First-principles data

MACE-MPA-0 (machine-learned potential) gives monoclinic SnGeSiO6 (space group P2, #3) a minimum optical phonon frequency ω_min at the Γ point (imaginary modes negative) of -97.53 cm^-1.

r2SCAN gives trigonal Ge3Si (space group P3m1, #156) ((0001)-plane biaxial strain: +1.5%) a minimum optical phonon frequency ω_min at the Γ point (imaginary modes negative) of 57.04 cm^-1.

PET-OMat-S (machine-learned potential) predicts that Ta2Zr4CN5 (space group P3m1) has a minimum optical phonon frequency ω_min at the Γ point (imaginary modes negative) of 51.42 cm^-1.

PBE+D3(BJ) gives hexagonal tantalum molybdenum sulfide (TaMoS4) (space group P-6m2, #187) a minimum optical phonon frequency ω_min at the Γ point (imaginary modes negative) of 27.25 cm^-1.

PET-OMat-S (machine-learned potential) gives cubic TaRu3 intermetallic (space group Pm-3m, #221) a minimum optical phonon frequency ω_min at the Γ point (imaginary modes negative) of 104.7 cm^-1.

PET-OMat-S (machine-learned potential) gives cubic YAu2Tl intermetallic (space group Fm-3m, #225) a minimum optical phonon frequency ω_min at the Γ point (imaginary modes negative) of 56.92 cm^-1.

PET-MAD-S 1.6+D3(BJ) (machine-learned potential) gives hexagonal molybdenum tungsten sulfide (MoWS4) (space group P-6m2, #187) ((0001)-plane biaxial strain: -1%) a minimum optical phonon frequency ω_min at the Γ point (imaginary modes negative) of 28.42 cm^-1.

MACE-MPA-0 (machine-learned potential) predicts that rhombohedral Ge2Si3C3Sn2 (space group R3m, #160) has a minimum optical phonon frequency ω_min at the Γ point (imaginary modes negative) of 25.74 cm^-1.

MACE-MPA-0 (machine-learned potential) predicts that CdZnTe2 (space group P-4m2) (-1.5% uniaxial strain along [100], other dimensions held) has a minimum optical phonon frequency ω_min at the Γ point (imaginary modes negative) of 38.23 cm^-1.

PET-MAD-S 1.6 (machine-learned potential) gives a 2D slab of Ge2CO2 (strained +1.5% along both in-plane axes) a minimum optical phonon frequency ω_min at the Γ point (imaginary modes negative) of 174.0 cm^-1.

MACE-MPA-0 (machine-learned potential) gives orthorhombic PdAgSn8 intermetallic (space group C222, #21) a minimum optical phonon frequency ω_min at the Γ point (imaginary modes negative) of 21.76 cm^-1.

SevenNet-0 (machine-learned potential) predicts that HfSnSi2O8 (space group I-4) has a minimum optical phonon frequency ω_min at the Γ point (imaginary modes negative) of 147.0 cm^-1.

PET-OMat-S (machine-learned potential) predicts that hexagonal tantalum tungsten nitride (Ta2W3N5) (space group P-6m2, #187) has a minimum optical phonon frequency ω_min at the Γ point (imaginary modes negative) of 51.41 cm^-1.

PBE gives tetragonal ScHF2 (space group P4/mmm, #123) a minimum optical phonon frequency ω_min at the Γ point (imaginary modes negative) of 106.3 cm^-1 and a ⟨ε∞⟩ of 2.764.

SevenNet-l3i5 (machine-learned potential) predicts that tetragonal sodium bismuth niobium oxide (NaBi2NbO6) (space group P4mm, #99) has a minimum optical phonon frequency ω_min at the Γ point (imaginary modes negative) of -145.0 cm^-1.

PBEsol predicts that hexagonal close-packed zinc (uniaxial strain ∥ [0001]: +2%) has a minimum optical phonon frequency ω_min at the Γ point (imaginary modes negative) of 66.32 cm^-1.

SevenNet-0+D3(BJ) (machine-learned potential) predicts that orthorhombic NaPF4 (space group Cmcm, #63) has a minimum optical phonon frequency ω_min at the Γ point (imaginary modes negative) of -58.83 cm^-1.

PBE predicts that orthorhombic SiGeO4 (space group Cmmm, #65) (in the TiGeO4 lattice) has a minimum optical phonon frequency ω_min at the Γ point (imaginary modes negative) of 89.15 cm^-1.

AM05 predicts that 2H-copper gallium oxide (+1.6% (0001) biaxial strain, out-of-plane dimension fixed) has a minimum optical phonon frequency ω_min at the Γ point (imaginary modes negative) of 42.14 cm^-1.

PBEsol gives tetragonal indium gallium arsenide (In5GaAs6) (space group P-4m2, #115) (under an applied pressure of 0.5 GPa) a minimum optical phonon frequency ω_min at the Γ point (imaginary modes negative) of 40.30 cm^-1.

MEAM (force field) predicts that hexagonal titanium aluminide (space group P-6m2, #187) has a minimum optical phonon frequency ω_min at the Γ point (imaginary modes negative) of 232.1 cm^-1.

MACE-MPA-0 (machine-learned potential) predicts that monoclinic chromium molybdenum arsenide (Cr3MoAs4) (space group P2/m, #10) (remark: doubtful: it relaxed to a cell whose proportions differ from the given one's by over 8%) has a minimum optical phonon frequency ω_min at the Γ point (imaginary modes negative) of -84.10 cm^-1.

GFN1-xTB (tight binding) predicts that a sheet of PtS2 (+1.2% biaxial strain in its plane) has a minimum optical phonon frequency ω_min at the Γ point (imaginary modes negative) of 252.7 cm^-1.

PBEsol predicts that tetragonal cadmium zinc oxide (CdZn3O4) (space group P4/mmm, #123) has a minimum optical phonon frequency ω_min at the Γ point (imaginary modes negative) of 75.03 cm^-1.